{"compound": "Nd2O2Se", "space_group": "P-3m1, no. 164", "method": "DFT-PBE", "remark": "4f moments left out", "magnetic moment [μ_B/atom]": 0.00}
{"compound": "Mn4O7", "space_group": "P-1, no. 2", "method": "r2SCAN+U", "density [g cm⁻³]": 5.00}
{"compound": "FeBe4Al", "space_group": "F-43m", "method": "DFT-r2SCAN", "E_f [eV atom⁻¹]": -0.19}
{"compound": "MnCl2", "space_group": "Pnnm, no. 58", "method": "r2SCAN+U+rVV10", "largest atom-resolved magnetic moment [μ_B]": 4.47, "saturation magnetic polarisation J_s [T]": 0.00, "ferromagnetic stabilization energy relative to the lowest competing magnetic order [meV per magnetic atom]": -33}